r2SCAN+rVV10 with dielectric-dependent hybrid r2SCAN band edges predicts that cubic InSb(100) on a tetragonal CdZnTe2(001) [zincblende (100)] substrate, fit 4 (remark: not checked against measurements) has a valence offset (film less substrate) of 0.58 eV and a conduction offset (film less substrate) of -1.16 eV.